With r²SCAN+rVV10//PBE0-D3(BJ), we obtain for the gas-phase reaction Co(EtCp)2 → Co(EtCp)(CH3) + cyclo[C(CH2)CHCHCHCH] (remark: the same calculation in ωB97M-V missed its lab check on main-group barriers; the saddle lies below the separated products; a ground state's spin is unsure; a bond opens before this saddle, over an unknown barrier; the products need a change of spin) an activation enthalpy at 298 K (one step) of 243.7 kJ/mol.
Calculations on the reaction of Al(CH₃)₂Cl with N₂H₄ to form Al(NH₂NH)(CH₃)Cl and CH₄ in the gas phase with ωB97M-V//ωB97X-D3(BJ) (remark: this method missed its lab check on activation energies) yield an activation enthalpy at 298 K (from separated reactants, singlet path) of 15.8 kJ/mol.
Calculations on the reaction of SiH₂I₂ with CH₃OH to form SiH₂IOCH₃ and HI in the gas phase with PBE0-D3(BJ)//ωB97X-D3(BJ) (remark: the same calculation in ωB97M-V missed its lab check on activation energies; a lower saddle may exist) yield an activation enthalpy at 298 K (from separated reactants, singlet path) of 43.2 kJ/mol.
Calculations on gas-phase ligand exchange between SiH₂Cl₂ and AlH₃ to form SiH₃Cl and AlH₂Cl with CCSD(T)//ωB97X-D3(BJ) (remark: not checked against measurements) yield an activation enthalpy at 298 K (from separated reactants, singlet path) of 3.4 kJ/mol.
Calculations on the gas-phase reaction Si(OCH3)3(CH2CH2CH3) + C6H5OH → Si(OCH3)2(OC6H5)(CH2CH2CH3) + CH3OH (second reactant: a molecular model of a phenolic hydroxyl; surface modeled: an oxidised carbon mask, or a resist) with PBE0-D3(BJ)//ωB97X-D3(BJ) (remark: not checked against measurements) yield an activation enthalpy at 298 K (from separated reactants, singlet path) of 81.8 kJ/mol.
With ωB97M(2)//PBE0-D3(BJ), we obtain for the gas-phase reaction In(OMe)3 → InH(OMe)2 + HCHO (remark: not checked against measurements) an activation enthalpy at 298 K (one step) of 138.2 kJ/mol.
With r²SCAN-D4//ωB97X-D3(BJ), we obtain for the gas-phase ligand exchange Si(CH3)3(N(CH3)2) + Zn(C2H5)2 → Si(CH2CH3)(CH3)3 + Zn(N(CH3)2)(C2H5) (remark: not checked against measurements) an activation enthalpy at 298 K (from separated reactants, singlet path) of 117.9 kJ/mol.
Calculations on the gas-phase ligand exchange Pt(CH3)2(cod) + BH3 → PtH(CH3)(cod) + BH2CH3 (cod: 1,5-cyclooctadiene) with PW6B95-D3(BJ)//ωB97X-D3(BJ) (remark: not checked against measurements) yield an activation enthalpy at 298 K (from separated reactants, singlet path) of -17.9 kJ/mol.
Calculations on the gas-phase reaction In(OEt)3 → In(OH)(OEt)2 + C2H4 with ωB97M-V//PBE0-D3(BJ) (remark: not checked against measurements) yield an activation enthalpy at 298 K (one step) of 253.9 kJ/mol, a Gibbs energy of activation at 298 K and 1 bar (one step) of 251 kJ/mol, a Gibbs energy of activation at 500 K and 1 bar (one step) of 249 kJ/mol and a Gibbs energy of activation at 700 K and 1 bar (one step) of 247 kJ/mol.
With CCSD(T)//PBE0-D3(BJ), we obtain for the gas-phase reaction Sn(NHMe)4 → SnH(NHMe)3 + HN=CH2 (remark: not checked against measurements) an activation enthalpy at 298 K (one step) of 234.0 kJ/mol.
With CCSD(T)//ωB97X-D3(BJ), we obtain for the reaction of GeH₄ with CH₃OH to form GeH₃OCH₃ and H₂ in the gas phase (remark: the same calculation in ωB97M-V missed its lab check on activation energies; its basis overbinds saddles with such heavy atoms, so the barrier is probably too low) an activation enthalpy at 298 K (from separated reactants, singlet path) of 181.8 kJ/mol.
With PBE0-D3(BJ), we obtain for the gas-phase reaction InMe2(iBu) → InHMe2 + Me2C=CH2 (remark: not checked against measurements) an activation enthalpy at 298 K (one step) of 128.5 kJ/mol and an activation entropy at 298 K and 1 bar (one step) of -21 J/(mol K).
Calculations on the gas-phase oxidative addition Ru(dmbd)(CO)2 + Si2H6 → Ru(SiH3)2(dmbd)(CO)2 (dmbd: 2,3-dimethylbutadiene) with PW6B95-D3(BJ)//ωB97X-D3(BJ) (remark: the same calculation in ωB97M-V missed its lab check on activation energies) yield an activation enthalpy at 298 K (from separated reactants, singlet path) of -29.8 kJ/mol.
With PW6B95-D3(BJ)//ωB97X-D3(BJ), we obtain for the gas-phase protolysis MoOCl4 + (CH3)3CNH2 → MoO((CH3)3CNH)Cl3 + HCl (remark: the same calculation in ωB97M-V missed its lab check on activation energies) an activation enthalpy at 298 K (from separated reactants, singlet path) of 24.3 kJ/mol.
With PW6B95-D3(BJ)//ωB97X-D3(BJ), we obtain for the addition reaction MoO₂Cl₂ + SiH₄ → Mo(SiH₃O)(OH)Cl₂ in the gas phase (remark: not checked against measurements) an activation enthalpy at 298 K (from separated reactants, singlet path) of 158.2 kJ/mol.
With PW6B95-D3(BJ)//ωB97X-D3(BJ), we obtain for the gas-phase reaction Hf(CH3O)3Cp + SiH(NH2)3 → HfH(CH3O)2Cp + Si(NH2)3(OCH3) (second reactant: a molecular model of a hydride on nitride; surface modeled: silicon nitride) (remark: not checked against measurements; the saddle lies below the separated products; another of the model's groups binds in the highest saddle, which may lie too low) an activation enthalpy at 298 K (from separated reactants, singlet path) of -14.8 kJ/mol.
With CCSD(T)//PBE0-D3(BJ), we obtain for the gas-phase reaction Mo(O)HCl2 → MoOCl + HCl (remark: not checked against measurements; a large T1 diagnostic; the program warned about an electronic state; the products need a change of spin) an activation enthalpy at 298 K (one step) of 240.5 kJ/mol.
Calculations on the gas-phase reaction Mo(OiPr)5 → MoH(OiPr)4 + Me2CO with PBE0-D3(BJ) (remark: not checked against measurements; the saddle lies below the separated products) yield an activation enthalpy at 298 K (one step) of 157.6 kJ/mol and an activation entropy at 298 K and 1 bar (one step) of -12 J/(mol K).
Calculations on the gas-phase reaction AlMe2(NHtBu) → AlMe2(NH2) + Me2C=CH2 with ωB97M(2)//PBE0-D3(BJ) (remark: not checked against measurements) yield an activation enthalpy at 298 K (one step) of 304.0 kJ/mol.
With ωB97M(2)//PBE0-D3(BJ), we obtain for the gas-phase reaction Ge(OMe)4 → GeH(OMe)3 + HCHO (remark: not checked against measurements) an activation enthalpy at 298 K (one step) of 275.4 kJ/mol.
With ωB97M(2)//PBE0-D3(BJ), we obtain for the gas-phase reaction SiMe4 + NH3 → SiMe3(NH2) + CH4 (remark: not checked against measurements; the barrier from the reactants' complex may be much higher) an activation enthalpy at 298 K (one step, from separated reactants) of 224.0 kJ/mol.
With CCSD(T)//PBE0-D3(BJ), we obtain for the gas-phase reaction SiH3(NEt2) + H2O → SiH3(OH) + HNEt2 (remark: not checked against measurements; the barrier from the reactants' complex may be much higher) an activation enthalpy at 298 K (one step, from separated reactants) of 67.9 kJ/mol.
With r²SCAN-D4//PBE0-D3(BJ), we obtain for the gas-phase reaction Sb(NEtMe)3 + NH3 → Sb(NH2)(NEtMe)2 + HNEtMe (remark: not checked against measurements; the barrier from the reactants' complex may be much higher) an activation enthalpy at 298 K (one step, from separated reactants) of 59.8 kJ/mol.
With ωB97M(2)//PBE0-D3(BJ), we obtain for the gas-phase reaction GaCl2(NHtBu) → GaCl2(NH2) + Me2C=CH2 (remark: not checked against measurements) an activation enthalpy at 298 K (one step) of 294.0 kJ/mol.